Crystal, Case, Theory, Remark, Al 2p3/2 BE shift from the substrate signal [eV]
amorphous Al₂O₃ surface with F at an areal density of 7.2 atoms/nm², "surface Al atom (bonded to F and 3 O, and to 2 F of the adsorbate; 3.4 Å below the adsorbate-free surface's top heavy atom) beside intact adsorbed SiF4, 0.90 nm⁻² coverage", PBEsol ΔSCF on r²SCAN+rVV10 geometries, "its lab check passed, but had no case like this; one small patch, and a learned potential made the glass; the surface is metastable, as it has a lower form; at best metastable, as a reacted form is lower; a bond of the surface opens", 0.55